Calculated properties

With LAK on r2SCAN+rVV10 geometries, we obtain for Sn-doped 2H-MoTe2 (P63/mmc) with 4.17% of Mo sites substituted (5.4×10²⁰ cm⁻³) (layered bulk crystal, periodic neutral dopants, pristine r2SCAN+rVV10 cell, no SOC) (remark: not checked against measurements; the valence band edge is ill-defined) a calculated center of gravity of the majority-spin in-gap impurity band relative to the valence-band maximum of 0.73 eV, a calculated in-gap impurity band minimum above the VBM (majority spin) of 0.55 eV, a calculated energy above E_v of the top of the majority-spin impurity band in the band gap of 0.82 eV, an occupied fraction of the impurity-derived majority-spin gap states of 0.0 %, a Sn contribution to the majority-spin impurity band in the band gap of 0.0 % and an in-gap IB weight on the NN atoms of Sn (majority spin, ↑) of 2 %.

Calculations on α-Ga2O3 (R-3c) with Nb on 6.25% of the Ga sites (2.6×10²¹ cm⁻³) (periodic array of neutral dopants, at the undoped r2SCAN lattice, no spin-orbit coupling) with TASK on r2SCAN geometries (remark: not checked against measurements) yield a calculated center of gravity of the majority-spin in-gap impurity band relative to the valence-band maximum of 4.50 eV, a calculated in-gap impurity band minimum above the VBM (majority spin) of 4.46 eV, a calculated energy above E_v of the top of the majority-spin impurity band in the band gap of 4.54 eV, an occupied fraction of the impurity-derived majority-spin gap states of 100 %, a Nb contribution to the majority-spin impurity band in the band gap of 80 % and an in-gap IB weight on the NN atoms of Nb (majority spin, ↑) of 10 %.

Calculations on Mo-substituted cubic SrTiO3 (Pm-3m) ([Mo] = 2.1×10²¹ cm⁻³, 12.5% of Ti sites) (periodically repeated neutral dopants, lattice constants fixed at the undoped r2SCAN values, no SOC) with r²SCAN (remark: not checked against measurements; its carriers are neither clearly free nor bound) yield a calculated center of gravity of the majority-spin in-gap impurity band relative to the valence-band maximum of 2.19 eV, a calculated in-gap impurity band minimum above the VBM (majority spin) of 1.65 eV, a calculated energy above E_v of the top of the majority-spin impurity band in the band gap of 2.47 eV, an occupied fraction of the impurity-derived majority-spin gap states of 67 %, a Mo contribution to the majority-spin impurity band in the band gap of 58 % and an in-gap IB weight on the NN atoms of Mo (majority spin, ↑) of 15 %.

Calculations on 2H-WS2 (P63/mmc) with F on 1% of the S sites (3.7×10²⁰ cm⁻³) (bulk layered crystal, periodic array of neutral dopants, at the undoped r2SCAN+rVV10 lattice, site symmetry m, no spin-orbit coupling) with TASK on r2SCAN+rVV10 geometries (remark: not checked against measurements; another form is close in energy, and other methods may prefer it) yield a calculated center of gravity of the majority-spin in-gap impurity band relative to the valence-band maximum of 0.32 eV, a calculated in-gap impurity band minimum above the VBM (majority spin) of 0.31 eV, a calculated energy above E_v of the top of the majority-spin impurity band in the band gap of 0.32 eV, an occupied fraction of the impurity-derived majority-spin gap states of 100 %, a F contribution to the majority-spin impurity band in the band gap of 6 % and an in-gap IB weight on the NN atoms of F (majority spin, ↑) of 62 %.

With r²SCAN, we obtain for Si3Ge (P-4m2) with a substitutional Mn concentration of 7.5×10²⁰/cm³ (6.25% of Ge lattice sites) (chemically ordered alloy, periodic neutral impurities, r2SCAN lattice of the undoped host, spin-orbit coupling neglected) (remark: not checked against measurements; the valence band edge is ill-defined) a calculated center of gravity of the majority-spin in-gap impurity band relative to the valence-band maximum of 0.40 eV, a calculated in-gap impurity band minimum above the VBM (majority spin) of 0.18 eV, a calculated energy above E_v of the top of the majority-spin impurity band in the band gap of 0.70 eV, an occupied fraction of the impurity-derived majority-spin gap states of 2 %, a Mn contribution to the majority-spin impurity band in the band gap of 27 % and an in-gap IB weight on the NN atoms of Mn (majority spin, ↑) of 23 %.

With TASK on r2SCAN geometries, we obtain for bulk AlSb (F-43m) in which 1.56% of the aluminum sites are occupied by tin (impurity density 2.7×10²⁰ cm⁻³) (periodically repeated neutral impurity, at the pure host's r2SCAN+rVV10 lattice constants, SOC not included) (remark: not checked against measurements) a calculated center of gravity of the majority-spin in-gap impurity band relative to the valence-band maximum of 1.64 eV, a calculated in-gap impurity band minimum above the VBM (majority spin) of 1.37 eV, a calculated energy above E_v of the top of the majority-spin impurity band in the band gap of 1.71 eV, an occupied fraction of the impurity-derived majority-spin gap states of 93 %, a Sn contribution to the majority-spin impurity band in the band gap of 21 % and an in-gap IB weight on the NN atoms of Sn (majority spin, ↑) of 54 %.